Calculated properties

DFT (r2SCAN) gives the (201̄) surface plane of LiSi₂BO₆ (No. 5) a surface energy γ of 0.88 J m-2.
DFT (r2SCAN) gives the (001) surface plane of Co₃Ni₂Pt (No. 5) a surface energy γ of 1.70 J m-2.
r2SCAN+rVV10 predicts that the (110) surface plane of RhCuGa₂ (No. 4) has a surface energy γ of 1.72 J m-2.
r2SCAN+rVV10 predicts that the (311) surface plane of K₂TiS₃ (No. 63) has a surface energy γ of 0.35 J m-2.
DFT (r2SCAN) gives the (100) surface plane of Sr₇Nb₂O₁₂ (No. 13) a surface energy γ of 0.79 J m-2.
r2SCAN+rVV10 gives the (110) surface plane of MgZr₄Pt₄Au₂Pb₄Sn (No. 82) a surface energy γ of 1.53 J m-2.
DFT (r2SCAN) predicts that the (201) surface plane of RhIrSb (No. 62) has a surface energy γ of 1.27 J m-2.
DFT (r2SCAN) predicts that the (221) surface plane of ZrNi₄As₂ (No. 136) has a surface energy γ of 1.57 J m-2.
DFT (r2SCAN) predicts that the (101̄0) surface plane of ZrV₁₇B₃₆ (No. 191) has a surface energy γ of 3.14 J m-2.
r2SCAN+rVV10 predicts that the (0001) surface plane of KYTe₂ (No. 166) has a surface energy γ of 0.51 J m-2.
DFT (PBEsol) predicts that the (010) surface plane of ScTi₅N₄ (No. 70) has a surface energy γ of 2.46 J m-2.
DFT (r2SCAN) predicts that the (010) surface plane of Hf₃C₂ (No. 70) has a surface energy γ of 2.09 J m-2.